| Compound | System | Method | Remark | Result |
|---|---|---|---|---|
| polar Pca2₁ Hf0.5Zr0.5O2 containing Ga on 12.5% of cation sites together with compensating O-site vacancies on 3.12% of O sites | (111) film at 0% biaxial strain, one quasi-random Hf14Zr14Ga4O62 cell, lowest unconstrained path found for polarization reversal in 32 formula units | LDA | not checked against measurements | activation barrier for ferroelectric switching 64.8 meV per formula unit |
| polar orthorhombic (Pca21) HfO2 with Ti on 12.5% of the cation sites | (001) film at -2% biaxial strain, one quasi-random Hf28Ti4O64 cell, uniform polarization reversal with the polar and spacer layers swapping roles | GGA-PBEsol | not checked against measurements | activation barrier for ferroelectric switching 86.0 meV per formula unit; energy of the switched state referenced to the as-built state, dopants staying on the same sites 0.0 meV per formula unit; P_s along c (ΔP/2) 63.1 μC/cm2 |
| polar Pca2₁ HfO2 containing Y on 6.25% of cation sites together with compensating O-site vacancies on 1.56% of O sites | (001) film at -1% biaxial strain, one quasi-random Hf30Y2O63 cell, uniform polarization reversal through the tetragonal structure | HSE06 on r2SCAN+rVV10 geometries | not checked against measurements | activation barrier for ferroelectric switching 63.8 meV per formula unit |
| wurtzite-phase Zn0.67Mg0.33O in which sulfur occupies 4.17% of the anion positions | stress-free, one quasi-random Zn32Mg16O46S2 cell, lowest unconstrained path found for polarization reversal in 48 formula units | r²SCAN | not checked against measurements | activation barrier for ferroelectric switching 55.8 meV per formula unit |
| Ca,Nb-codoped polar orthorhombic HfO2 (Pca2₁) with 3.12% Ca and 6.25% Nb on the cation sites | stress-free, one quasi-random Hf29Nb2CaO64 cell, lowest unconstrained path found for polarization reversal in 32 formula units | r2SCAN+rVV10 | not checked against measurements | activation barrier for ferroelectric switching 56.7 meV per formula unit |
| zinc- and hafnium-codoped wurtzite AlN, with 16.7% and 16.7% of cation sites occupied, respectively | (0001) film at +1% biaxial strain, one quasi-random Al32Zn8Hf8N48 cell, lowest unconstrained path found for polarization reversal in 48 formula units | HSE06 on r2SCAN+rVV10 geometries | not checked against measurements | activation barrier for ferroelectric switching 69.0 meV per formula unit |
| calcium- and titanium-codoped wurtzite AlN, with 16.7% and 16.7% of cation sites occupied, respectively | (0001) film at +2% biaxial strain, one quasi-random Al32Ca8Ti8N48 cell, uniform polarization reversal through the layered hexagonal structure | GGA-PBEsol | not checked against measurements | activation barrier for ferroelectric switching 173.1 meV per formula unit; energy of the switched state referenced to the as-built state, dopants staying on the same sites -5.5 meV per formula unit; P_s along c (ΔP/2) 106.6 μC/cm2 |